gas-phase abstraction pathway from SiH$_{2}$Cl$_{2}$ + Br to SiHCl$_{2}$ + HBr by PBE0-D3(BJ)//ωB97X-D3(BJ) (remark: the same calculation in ωB97M-V missed its lab check on activation energies; the saddle lies below the separated products) -> enthalpy of the doublet transition state relative to the separated reactants at 298 K -0.8 kJ mol⁻¹